DFT results

Compound & Space group & System & Method & Relative volume change [%] \\
\hline
L10 NiFe & #123 & at 3 GPa & DFT-PBEsol & -1.435 \\
Na2SnPbI6 & P4/mmm & at 1.5 GPa & DFT-PBEsol & -6.939 \\